Computed values

TaWS3Se (P3m1, No. 156) by r2SCAN meta-GGA → DOS near EF (about ±0.2 eV) 0.405 states/eV per atom
Mo3S4Se2, ultrathin sheet, +1% equibiaxial in-plane strain by HSE06@PBE → calculated smallest valence-to-conduction band gap at the same k-point 2.248 eV
Fe3Co2Ni7 (Pmm2), +3.6% biaxial strain in the (001) plane by MS2 → total magnetic moment per atom 1.43 μ_B/atom
eitelite MgNa2C2O6, at 2.5 GPa by r2SCAN meta-GGA (remark: doubtful) → hole eff. mass (directional harmonic avg.) 6.306 m₀
PbZnTe2 (lead zinc telluride) (R-3m, No. 166) by DFT (PBEsol) → DOS near EF (about ±0.2 eV) 0.207 states/eV per atom, ⟨vF⟩ 6.067 10⁵ m/s, arithmetic mean of the Voigt and Reuss shear moduli 19.23 GPa, Hill-averaged Young's modulus 51.42 GPa, elastic tensor component C11 72.45 GPa, elastic tensor component C12 40.45 GPa
SnPd2Te4Se2 (P3m1) by DFT (PBE) → DOS near EF (about ±0.2 eV) 0.457 states/eV per atom
alpha-iron by DFT (PBEsol) → DOS near EF (about ±0.2 eV) 0.928 states/eV per atom, ⟨vF⟩ 4.072 10⁵ m/s, spin polarization near the Fermi level 47.64 %, arithmetic mean of the Voigt and Reuss shear moduli 100.3 GPa, Hill-averaged Young's modulus 261.6 GPa, elastic tensor component C11 322.1 GPa [experiment: shear modulus 81.6 GPa (bcc), Young's modulus 210 GPa (99% Fe), C11 233 GPa (single crystal, 293 K)]
rhombohedral tungsten disulfide, under biaxial strain of -2% in the (10-10) plane by GFN1-xTB (tight binding) → frequency of the lowest Γ-point optical mode (negative values denote imaginary frequencies) 311.1 1/cm
Rh4Ti3Al intermetallic (Im-3m, No. 229) by DFT (PBE) → DOS near EF (about ±0.2 eV) 1.250 states/eV per atom
Cd2SSe (Pm, No. 6) by DFT (PBEsol) → calculated bandgap energy 0.67 eV
YSc2N3 (Immm) by mBJ (remark: doubtful) → conduction-band effective mass 0.33 m₀
Al4P3As (Cm, No. 8), under biaxial strain of +2.4% in the (001) plane by PBE0@PBE → calculated bandgap energy 2.62 eV
MgCuCl4 (magnesium copper chloride), ultrathin sheet by DFT (PBEsol) → maximum site-projected spin moment 0.506 μB
Li2LaGa (Fm-3m) by RPBE+D3 → Voigt-Reuss-Hill Poisson ratio ν_VRH 0.247, polycrystalline longitudinal sound velocity 3.833 km s⁻¹, vt (polycrystal) 2.223 km s⁻¹, θD from the mean sound velocity 265.9 K
Ni2Cu3Al intermetallic (Pm, No. 6), under biaxial strain of +1.2% in the (001) plane by DFT (PBE) → maximum first-shell bond length around nickel 2.658 Å, ε⊥ (normal to the (001) plane) -0.843 %
YScAlN3 (yttrium scandium aluminum nitride) (Imm2, No. 44) by PET-OMat-S (machine-learned potential) → atomic volume 11.8 Å^3/atom
In2GaTe2S2 (Pm), +3% uniaxial strain along [100] by PBE+D3(BJ) → unit-cell parameter a 7.593 Å, lattice constant b 4.049 Å, lattice constant c 13.07 Å, calculated density 5.119 g/cm3, mean nearest-neighbor separation 2.588 Å, shortest Ga nearest-neighbour distance 2.276 Å
CsNiCl3 (cesium nickel chloride) (P6_3/mmc, No. 194) by vdW-DF-cx → total magnetic moment per atom 0.40 μ_B/atom
ZrMnAuIn (P4mm), +3% biaxial strain in the (110) plane by SevenNet-l3i5 (machine-learned potential) (remark: doubtful: it relaxed to a cell whose proportions differ from the given one's by over 8%) → strain energy 12.41 meV/atom, avg. in-plane stress (+ = tension) 3.306 GPa
SnSiGe2 (Cm, No. 8), under biaxial strain of -2% in the (100) plane by DFT (PBEsol) → atomic volume 24.1 Å^3/atom
Fe3CoB2 (iron cobalt boride) (Fmm2, No. 42), [010] axis strained uniaxially by +1.6% by DFT (PBE) → total magnetic moment per atom 1.09 μ_B/atom
Al2NP (R3m, No. 160), under biaxial strain of -0.75% in the (0001) plane by DFT (PBE) → unit-cell parameter a 3.455 Å, lattice constant c 17.53 Å, calculated density 2.719 g/cm3, mean nearest-neighbor separation 2.035 Å, shortest N nearest-neighbour distance 1.911 Å, maximum first-shell bond length around nitrogen 2.064 Å
Ba3CrNiO6 (barium chromium nickel oxide) (R-3c, No. 167) by PBE+U → formation energy from the elements -2.45 eV atom⁻¹
NaLiNbO2 (sodium lithium niobium oxide) (P3m1, No. 156) by DFT (PBE) → formation energy from the elements -1.69 eV atom⁻¹